Simulation summary

With r2SCAN, we obtain for Ca₂ZnRhO₆ (P2₁/c) a bulk modulus B_0 of 151 GPa.

Calculations on MoN₂F₄ (P1̄) with r2SCAN+U+rVV10 yield a bulk modulus B_0 of 18 GPa.

Calculations on BaPdAuGe₂ (P4/nmm) with r2SCAN yield a bulk modulus B_0 of 81 GPa.

With r2SCAN, we obtain for Mo₃B (Cmcm) a bulk modulus B_0 of 287 GPa.

With r2SCAN, we obtain for Zr₄AuGa₃ (Pmm2) a bulk modulus B_0 of 125 GPa.

Calculations on K₃Sm(PO₄)₂ (P2₁/m) with r2SCAN yield a bulk modulus B_0 of 59 GPa.

Calculations on Ca₈GaAl₂ (C2/m) with r2SCAN yield a bulk modulus B_0 of 28 GPa.

With r2SCAN+rVV10, we obtain for BaAg₂InTe₄ (I4̄2m) a bulk modulus B_0 of 38 GPa.

Calculations on MgZnSe₂ (Pna2₁) with r2SCAN+rVV10 yield a bulk modulus B_0 of 58 GPa.

With r2SCAN, we obtain for WC-type CrC (P-6m2) a bulk modulus B_0 of 362 GPa.

With r2SCAN, we obtain for SrAuGa₆ (P4/mmm) a bulk modulus B_0 of 67 GPa.

Calculations on Zn₂TaMoO₆ (P2₁/m) with r2SCAN+U yield a bulk modulus B_0 of 198 GPa.